DFT results

ClNOs2P2 (Pc), (010)-oriented surface, 5.6-Å-thick slab by RPBE (remark: doubtful: it includes the strain energy of another functional's geometry) → surface energy 0.12 J/m²
MoSi6W2 (C222), (001)-oriented surface, 13.2-Å-thick slab by PET-MAD-S 1.6 (machine-learned potential) → surface energy 1.87 J/m²
Al5P3Sb2 (R3m), (11-20) surface, 8.2 Å film by optB88-vdW (remark: doubtful: it includes the strain energy of another functional's geometry) → surface energy 0.77 J/m²
N2TaW (P3m1), (11-20)-oriented surface, 4.6-Å-thick slab by DFT (PBEsol) (remark: doubtful: it includes the strain energy of another functional's geometry) → surface energy 1.67 J/m²
AsGa2P (Cm), (010)-oriented surface, 17.6-Å-thick slab by DFT (PBE) (remark: doubtful: it includes the strain energy of another functional's geometry) → surface energy 0.60 J/m²
galena (PbS), (110)-oriented surface, 4.2-Å-thick slab by revPBE (remark: doubtful: it includes the strain energy of another functional's geometry) → surface energy 0.08 J/m²
MoP (P-6m2), (11-20)-oriented surface, 9.7-Å-thick slab by DFT (r2SCAN) (remark: doubtful: it includes the strain energy of another functional's geometry) → surface energy 2.58 J/m²
theta-Al2O3 (C2/m), (100)-oriented surface, 11.6-Å-thick slab by MACE-MPA-0 (machine-learned potential) → surface energy 0.63 J/m²; vs observed: Al2O3 (phase not stated): mean surface energy 0.9 J/m²
Cu2O3Sr (Cmmm), (100)-oriented surface, 5.9-Å-thick slab by DFT-LDA (remark: doubtful: it includes the strain energy of another functional's geometry) → surface energy 1.29 J/m²
Cr3S4-type FeTi2S4 (C2/m), (001) surface, 5.3 Å film by SevenNet-0 (machine-learned potential) → surface energy 0.43 J/m²
In3AsSb2 (Imm2), (010) surface, 13.8 Å film by DFT (PBE) → surface energy 0.35 J/m²
Al2GaIn3N6 (Cm), (010)-oriented surface, 5.0-Å-thick slab by DFT (r2SCAN) → surface energy 1.79 J/m²
MgS2SeZn2 (P3m1), (11-20)-oriented surface, 5.9-Å-thick slab by PET-OMAD-S+D3(BJ) (machine-learned potential) → surface energy 0.77 J/m²
MgAg2Cd (Fm-3m), (110) surface, 7.0 Å film by DFT (PBEsol) → surface energy 0.95 J/m²
Al2Cu (P-3m1), (10-10) surface, 10.0 Å film by DFT (PBEsol) (remark: doubtful: it includes the strain energy of another functional's geometry) → surface energy 1.35 J/m²
monoclinic CoGe (C2/m), (100)-oriented surface, 11.6-Å-thick slab by PET-OMat-S (machine-learned potential) → surface energy 1.65 J/m²
Nb4AlTe8 (F-43m), (001) surface, 16.9 Å film by SevenNet-0 (machine-learned potential) → surface energy 0.17 J/m²
CdSe2Zn (R3m), (11-20)-oriented surface, 6.2-Å-thick slab by PET-OMat-S (machine-learned potential) → surface energy 0.28 J/m²
Co2NiSi6 (I4/mmm), (100)-oriented surface, 5.6-Å-thick slab by DFT (PBEsol) → surface energy 1.87 J/m²
NbPdSi (Pnma), (001) surface, 15.0 Å film by DFT (PBE) → surface energy 2.20 J/m²
MgSiO3 (C2/m), (100) surface, 12.6 Å film by DFT (PBEsol) (remark: doubtful: it includes the strain energy of another functional's geometry) → surface energy 0.28 J/m²
Al2Si2Sr (P-3m1), (11-20)-oriented surface, 6.3-Å-thick slab by DFT (PBE) → surface energy 0.83 J/m²
AlN3Sc2 (I4/mmm), (110)-oriented surface, 6.6-Å-thick slab by DFT-LDA (remark: doubtful: it includes the strain energy of another functional's geometry) → surface energy 1.40 J/m²
Se2Zr (P2_1/c), (100)-oriented surface, 12.8-Å-thick slab by DFT-LDA (remark: doubtful: it includes the strain energy of another functional's geometry) → surface energy 0.61 J/m²
A-type Ce2O3, (0001)-oriented surface, 5.9-Å-thick slab by SevenNet-l3i5 (machine-learned potential) → surface energy 0.63 J/m²
wurtzite SeZn (P6_3mc), (10-10)-oriented surface, 10.5-Å-thick slab by DFT (PBE) → surface energy 0.28 J/m²; vs observed: SeZn (F-43m): surface energy 0.6 J/m² ((110) face, fracture energy, fracture experiments)
Al4CuRh (I422), (100)-oriented surface, 11.9-Å-thick slab by PET-MAD-S 1.6 (machine-learned potential) → surface energy 1.67 J/m²
CuNi (C2/m), (001)-oriented surface, 12.6-Å-thick slab by r²SCAN+rVV10 (remark: doubtful: it includes the strain energy of another functional's geometry) → surface energy 2.41 J/m²
Ca2N (R-3m), (11-20)-oriented surface, 8.9-Å-thick slab by DFT (PBEsol) → surface energy 0.90 J/m²
As3Ga5P2 (R3m), (11-20)-oriented surface, 5.9-Å-thick slab by DFT (PBEsol) → surface energy 0.79 J/m²
NbP (I4_1md), (110)-oriented surface, 8.2-Å-thick slab by DFT (PBE) (remark: doubtful: it includes the strain energy of another functional's geometry) → surface energy 2.22 J/m²
GaBSb2 (R3m), (11-20) surface, 8.1 Å film by MS2 (remark: doubtful: it includes the strain energy of another functional's geometry) → surface energy 0.52 J/m²